Computed values

| Formula | Symmetry | Theory | Formation energy from the elements [eV atom⁻¹] |
|---|---|---|---|
| Nb₄Cd₃ | I4/mmm | PBEsol | 0.23 |